Simulation summary

Q: What does PBEsol give for ordered AlAs0.8Sb0.2(11-20) (R3m) (slab thickness = 4.1 Å)?
A: The valence band maximum below the vacuum level is 5.54 eV.

Q: What does PBE0@PBE give for ZrSiO4(110) (I41/amd) (slab thickness = 4.7 Å)?
A: The valence band maximum below the vacuum level is 9.43 eV.

Task: estimate the HSE06@PBE result for a 2D sheet of CaH4CdO4 (P2/m) (2L).
Answer: valence band maximum below the vacuum level 5.90 eV

Task: estimate the PW91 result for ordered Mg0.5Cd0.5O(110) (P4/mmm) (slab thickness = 11.5 Å).
Answer: valence band maximum below the vacuum level 4.26 eV